Calculated properties

K3Sc3PoSe5 (space group Cm, monoclinic), neutral vacant Se site (VSe), Se-rich
functional: r2SCAN meta-GGA
formation energy: 4.6 eV

CsPd2As2 (space group I4/mmm, tetragonal), (001) face
functional: r2SCAN meta-GGA
surface energy: 0.3 J/m2